Calculated properties

compound & space group & case & theory & remark & result \\
\hline
CaAuCuGe$_{2}$ (100) surface & I-4m2, #119 & 8.5 Å thin film & r2SCAN+SOC & doubtful & D(E) averaged from about 0.2 eV below to about 0.2 eV above E$_{F}$ 0.378 states/eV per atom \\
GdCoSi3 & I4mm & (100) surface, 8.1 Å film & BEEF-vdW & - & D(E) averaged from about 0.2 eV below to about 0.2 eV above E$_{F}$ 0.495 states/eV per atom; spin polarisation of the electronic states near the Fermi level 1.05 %; maximum local spin moment 6.742 μB \\
BaScAs (101) surface & P4/nmm, #129 & 15.9 Å thin film & BEEF-vdW & - & D(E) averaged from about 0.2 eV below to about 0.2 eV above E$_{F}$ 1.134 states/eV per atom \\
W5RuPt4 & P4/mmm & (110) surface, 7.7 Å film & PBEsol & - & D(E) averaged from about 0.2 eV below to about 0.2 eV above E$_{F}$ 0.780 states/eV per atom \\
Zr2PtSi2 & P4/mbm & (100) surface, 9.5 Å film & v2-sregTM & - & D(E) averaged from about 0.2 eV below to about 0.2 eV above E$_{F}$ 0.533 states/eV per atom \\
RuCuGa2 & P4/mmm & (110) surface, 8.8 Å film & PBEsol & - & D(E) averaged from about 0.2 eV below to about 0.2 eV above E$_{F}$ 0.494 states/eV per atom \\
Ta$_{12}$Cr (10-11) surface & R-3m, #166 & 9.2 Å thin film & HSE12 & - & D(E) averaged from about 0.2 eV below to about 0.2 eV above E$_{F}$ 0.503 states/eV per atom \\
Ba3Pd2Ge4 & C2/m & (110) surface, 7.9 Å film & r2SCAN & - & D(E) averaged from about 0.2 eV below to about 0.2 eV above E$_{F}$ 0.654 states/eV per atom \\
HfZr$_{2}$NbN$_{4}$ (11-20) surface & R3m, #160 & 7.9 Å thin film & TM & - & D(E) averaged from about 0.2 eV below to about 0.2 eV above E$_{F}$ 0.438 states/eV per atom \\
LaNiCuGa & R3m, #160 & - & HSE12s & - & D(E) averaged from about 0.2 eV below to about 0.2 eV above E$_{F}$ 0.571 states/eV per atom; mean magnitude of the group velocity on the Fermi surface 4.783 10⁵ m/s \\
AgCu & P21/m & - & GAM & - & D(E) averaged from about 0.2 eV below to about 0.2 eV above E$_{F}$ 0.265 states/eV per atom \\
Sn5Te6 & C2/m & (110) surface, 6.2 Å film & r2SCAN & - & D(E) averaged from about 0.2 eV below to about 0.2 eV above E$_{F}$ 0.421 states/eV per atom \\
FeIr2Ni8 & C2/m & (110) surface, 6.8 Å film & HISS & doubtful: the run may have ended in a false, metastable or unconverged electronic or spin state & D(E) averaged from about 0.2 eV below to about 0.2 eV above E$_{F}$ 0.130 states/eV per atom; spin polarisation of the electronic states near the Fermi level 68.55 %; maximum local spin moment 3.347 μB \\
Fe$_{2}$Pt$_{2}$Ni$_{5}$ & - & film, in (100) orientation,, ~12 Å thick, indexed on the ordered crystal's axes, outermost Ni replaced by Pd & BEEF-vdW & - & D(E) averaged from about 0.2 eV below to about 0.2 eV above E$_{F}$ 0.975 states/eV per atom; spin polarisation of the electronic states near the Fermi level -62.53 %; maximum local spin moment 2.880 μB \\
Ba$_{2}$YS$_{3}$ & P-3m1, #164 & - & r2SCAN+rVV10 & - & D(E) averaged from about 0.2 eV below to about 0.2 eV above E$_{F}$ 0.293 states/eV per atom \\
HfMn2 & P63/mmc & (10-10) surface, 12.6 Å film & r2SCAN & doubtful: the cell isn't fully relaxed & D(E) averaged from about 0.2 eV below to about 0.2 eV above E$_{F}$ 0.900 states/eV per atom; spin polarisation of the electronic states near the Fermi level 0.30 %; maximum local spin moment 3.863 μB \\
ordered Ti$_{2}$Ga$_{0.5}$Al$_{0.5}$N & P-6m2, #187 & - & r2SCAN+D3(BJ)-ATM+SOC & - & D(E) averaged from about 0.2 eV below to about 0.2 eV above E$_{F}$ 0.426 states/eV per atom \\
Nb$_{2}$MoNi (110) surface & P4/mmm, #123 & 6.8 Å thin film & HSE06 & - & D(E) averaged from about 0.2 eV below to about 0.2 eV above E$_{F}$ 0.707 states/eV per atom \\
Ta$_{5}$W$_{3}$ & P4/mmm, #123 & - & r2SCAN+SOC & - & D(E) averaged from about 0.2 eV below to about 0.2 eV above E$_{F}$ 0.888 states/eV per atom \\
Hf$_{2}$CoAu (010) surface & P2$_{1}$/m, #11 & 8.3 Å thin film & rMS-RPBEl & - & D(E) averaged from about 0.2 eV below to about 0.2 eV above E$_{F}$ 0.769 states/eV per atom \\
CaAu$_{2}$Si$_{2}$ (100) surface & I4/mmm, #139 & 6.5 Å thin film & r2SCAN & doubtful & D(E) averaged from about 0.2 eV below to about 0.2 eV above E$_{F}$ 0.331 states/eV per atom \\
TaPd & P4/mmm & (110) surface, 9.8 Å film & HSE06 & - & D(E) averaged from about 0.2 eV below to about 0.2 eV above E$_{F}$ 0.733 states/eV per atom \\
Cu$_{3}$Si$_{2}$ (0001) surface & R-3m, #166 & 9.8 Å thin film & HSE06 & - & D(E) averaged from about 0.2 eV below to about 0.2 eV above E$_{F}$ 0.334 states/eV per atom \\
Pt (311) surface & Fm-3m, #225 & 3.5 Å thin film & PBEsol & - & D(E) averaged from about 0.2 eV below to about 0.2 eV above E$_{F}$ 1.817 states/eV per atom \\